Task: estimate the r2SCAN result for a (11-20) slab of BaPbF6 (barium hexafluoroplumbate) (space group R-3) (7.4 Å slab).
Answer: specific surface energy 0.25 J m⁻²

Q: What does r2SCAN+D4 give for the ordered Ga0.5Al0.5P (11-20) surface (space group R-3m) (9.6 Å slab)?
A: The specific surface energy is 1.15 J m⁻².

Task: estimate the PBEsol result for the CoNi2Al4 (0001) surface (space group R-3m) (6.5 Å slab).
Answer: specific surface energy 1.82 J m⁻²

Q: What does MACE-MPA-0+D3(BJ) (machine-learned potential) give for the (010) surface of In2PAs (space group Pmc21) (14.6 Å film)?
A: The specific surface energy is 0.64 J m⁻².

Q: What does PBEsol give for the MoCS (010) surface (space group Cmc21) (5.0 Å slab)?
A: The specific surface energy is 0.01 J m⁻².

Q: What does SevenNet-l3i5 (machine-learned potential) give for the Pt2Ni5 (001) surface (space group C2/m) (5.7 Å slab)?
A: The specific surface energy is 2.54 J m⁻².

Q: What does HSE06 give for the KLiS (100) surface (space group P4/nmm) (8.5 Å slab)?
A: The specific surface energy is 0.43 J m⁻².

Q: What does r2SCAN+SOC give for the Sc5Ru4Au (110) surface (space group P4/mmm) (4.5 Å slab) (remark: doubtful: it includes the strain energy of another functional's geometry)?
A: The specific surface energy is 1.81 J m⁻².

Q: What does PET-OMat-S (machine-learned potential) give for the LaIr2GaGe (100) surface (space group P4/nmm) (10.5 Å slab)?
A: The specific surface energy is 1.24 J m⁻².

Task: estimate the PBEsol result for the Ba2PdCuP2 (11-20) surface (space group P-6m2) (8.3 Å slab).
Answer: specific surface energy 0.88 J m⁻²

Task: estimate the MACE-MPA-0 (machine-learned potential) result for the CrRu2 (100) surface (space group C2/m) (13.9 Å slab).
Answer: specific surface energy 2.88 J m⁻²

Task: estimate the PBEsol result for the Fe5Co (11-20) surface (space group P-3m1) (5.9 Å slab).
Answer: specific surface energy 2.85 J m⁻²